Simulation summary

With r2SCAN, we obtain for Ba2Fe3PdAs4 [P4_2/mcm] a magnetic moment per atom of 0.23 μ_B/atom.